Computed values

1. TaMoSb (P4/nmm): r²SCAN+rVV10 magnitude of CQ(Mo) 1.10 MHz, frequency of the uppermost Mo NQR line 0.330 MHz, Vzz at the Sb nucleus -12.4 ×10²¹ V/m², Sb quadrupolar asymmetry parameter ηQ 0.00, magnitude of CQ(Sb) 163 MHz, frequency of the uppermost Sb NQR line 49.0 MHz
2. Mg2MnTiN4 (P2/m): r²SCAN magnitude of CQ(Ti) 3.83 MHz, frequency of the uppermost Ti NQR line 0.805 MHz
3. Zr4InAlN2 (P-6m2): r²SCAN magnitude of CQ(Al) 17.5 MHz, frequency of the uppermost Al NQR line 5.24 MHz, Vzz at the N nucleus -0.15 ×10²¹ V/m², N quadrupolar asymmetry parameter ηQ 0.00, magnitude of CQ(N) 0.076 MHz, frequency of the uppermost N NQR line 0.057 MHz
4. ZrNb2Ge2 (P4/mbm): r²SCAN magnitude of CQ(Nb) 16.8 MHz, frequency of the uppermost Nb NQR line 2.79 MHz, Vzz at the Ge nucleus 5.53 ×10²¹ V/m², Ge quadrupolar asymmetry parameter ηQ 0.80, magnitude of CQ(Ge) 26.2 MHz, frequency of the uppermost Ge NQR line 4.14 MHz
5. LaMg4Cu2 (P42/mnm): r²SCAN magnitude of CQ(Mg) 4.19 MHz, frequency of the uppermost Mg NQR line 1.25 MHz, Vzz at the Cu nucleus 2.81 ×10²¹ V/m², Cu quadrupolar asymmetry parameter ηQ 0.61, magnitude of CQ(Cu) 14.9 MHz, frequency of the uppermost Cu NQR line 7.93 MHz
6. ScCo4Sn4Ge2 (I-42m): r²SCAN magnitude of CQ(Co) 35.2 MHz, frequency of the uppermost Co NQR line 7.52 MHz, Vzz at the Sn nucleus -23.9 ×10²¹ V/m², Sn quadrupolar asymmetry parameter ηQ 0.26, Vzz at the Ge nucleus 17.6 ×10²¹ V/m², Ge quadrupolar asymmetry parameter ηQ 0.42
7. La3BiAs (Pnma): r²SCAN+rVV10 magnitude of CQ(As) 35.4 MHz, frequency of the uppermost As NQR line 18.1 MHz
8. MgPdSn2 (Cmcm): r²SCAN magnitude of CQ(Pd) 17.7 MHz, frequency of the uppermost Pd NQR line 4.94 MHz, Vzz at the Sn nucleus 6.88 ×10²¹ V/m², Sn quadrupolar asymmetry parameter ηQ 0.08